DFT results

We ran DFT (LDA) on Cd4Zn2S3Se3 (P3m1) and found that its hole mass (harmonic mean over directions) is 0.189 m_e.
When In7AlN8 (Pm) is calculated with PET-OMAD-S (machine-learned potential), the elastic Debye temperature is 391.9 K.
When Si7C (P-43m) (biaxial ε∥ = -3%, (001) plane) is calculated with DFT-PBEsol, the density of states within about 0.2 eV of the Fermi level is 0.108 states/eV per atom, the energy relative to the unstrained cell is 19.97 meV/atom and the mean in-plane stress, positive in tension is -6.309 GPa.
When TaNb2P3 (Cmmm) is calculated with DFT-PBE, the density of states within about 0.4 eV of the Fermi level is 0.579 states/eV per atom.
We ran SevenNet-0 (machine-learned potential) on nickeline (NiAs) (P63/mmc) (-2.4% biaxial strain in the (0001) plane) and found that its lowest optical phonon at the zone centre (negative if imaginary) is 116.8 cm⁻¹.
When Sc2Ge2Te5 (P-3m1) is calculated with vdW-DF-cx, the calculated band gap is 0.6 eV.
We ran PW91 on SnSi3 (Fmm2) (-0.75% biaxial strain in the (010) plane) (remark: doubtful: the gap is so narrow that the bands may be crossed or inverted) and found that its calculated smallest direct gap is 0.355 eV.
When Fe2Co3Ni3 (Fmmm) is calculated with PET-OMat-S (machine-learned potential), the volume is 11 Å³/atom.